First-principles data

We ran HSE06 on BaPbHgO2Br2 in Cm and found that its average volume per atom is 25.6 Å³/atom. When RhSnPb in Ima2, no. 46 is calculated with PBEsol, the average volume per atom is 20.5 Å³/atom.